InLaTe$_{3}$Zn [P2$_{1}$/m] | AM05 | mean electron effective mass 0.23 m_e
SrCa5HfO8 [Immm] | DFT-PBEsol | mean electron effective mass 0.68 m_e
Cu$_{2}$AlBSe$_{4}$ [No. 82] | DFT-PBEsol | mean electron effective mass 0.13 m_e
ordered Sr$_{2}$AsCl$_{0.5}$Br$_{0.5}$ [No. 10] | DFT-PBEsol (remark: doubtful) | mean electron effective mass 0.39 m_e
Mg3SnSTeSe2 [Cm] | WC | mean electron effective mass 0.31 m_e
ordered Sn$_{0.8}$Ge$_{0.2}$S$_{0.8}$Se$_{1.2}$ [No. 8], two-dimensional (2D) nanosheet, number of layers: 1 | rVV10 | mean electron effective mass 0.38 m_e
ordered LaAl$_{0.75}$Ga$_{0.25}$O$_{3}$ [No. 2] | DFT-HSE06 | mean electron effective mass 0.67 m_e
BaAgCuSeS [No. 12] | DFT-PBEsol (remark: doubtful) | mean electron effective mass 0.47 m_e
LuSc$_{2}$CuO$_{6}$ [No. 2] | DFT-r2SCAN (remark: doubtful) | mean electron effective mass 1.72 m_e
ordered BeZn$_{0.5}$Hg$_{0.5}$S$_{2}$ [No. 6] | DFT-r2SCAN | mean electron effective mass 0.30 m_e
ordered AlP$_{0.2}$Sb$_{0.8}$ [No. 82] | mTASK (remark: doubtful) | mean electron effective mass 0.33 m_e
SrSiO$_{3}$ [No. 33] | DFT-r2SCAN | mean electron effective mass 0.51 m_e
CaSn$_{2}$S$_{5}$ [No. 59] | HISS | mean electron effective mass 0.33 m_e
CsKSiH$_{6}$ [No. 216] | MS-B86bl | mean electron effective mass 0.47 m_e
Ag$_{2}$CdSiSeTe$_{3}$ [No. 8] | HISS+SOC | mean electron effective mass 0.13 m_e
MgSbSe$_{2}$Br [No. 12] | WC | mean electron effective mass 0.31 m_e
CrAsSe [No. 198] | DFT-PBEsol | mean electron effective mass 0.39 m_e
ordered Mg$_{0.5}$Cd$_{0.5}$Te$_{0.75}$Se$_{0.25}$ [No. 5] | DFT-PBEsol | mean electron effective mass 0.13 m_e
Cs$_{6}$AgAu$_{3}$I$_{2}$ [No. 5] | DFT-r2SCAN (remark: doubtful) | mean electron effective mass 0.82 m_e
B$_{5}$PAs$_{3}$Sb [No. 160] | r²SCAN+D3(BJ)-ATM | mean electron effective mass 0.31 m_e
BeZn$_{3}$S$_{4}$ [No. 215] | DFT-HSE06 | mean electron effective mass 0.24 m_e
SrTeF$_{6}$ [No. 12] | DFT-r2SCAN (remark: doubtful) | mean electron effective mass 1.19 m_e
Cs$_{2}$TaVCl$_{12}$ [No. 10] | DFT (LDA) (remark: doubtful) | mean electron effective mass 3.84 m_e
Ti$_{2}$Pd$_{2}$GaBi [No. 122] | r²SCAN+D3(BJ) | mean electron effective mass 0.87 m_e